With PBEsol, we obtain for Ba$_2$YZrO$_6$ (barium yttrium zirconium oxide) (C2/m, #12) (under biaxial strain of +1.5% in the (010) plane) a V/N of 15.8 Å³/atom.
Calculations on SrPdCl6 (R-3m) with r²SCAN+D3(BJ) yield a heat of formation of -1.40 eV/atom.